Computed values

DFT (PBEsol) predicts that calcium diantimonide (space group P2_1/m) has a density of states within about 0.4 eV of the Fermi level of 0.295 states/eV per atom. DFT (r2SCAN) gives the (1 0 0) MgZn2Te3 surface (space group Imm2) (8.7 Å thick film) a surface energy of 0.3 J/m².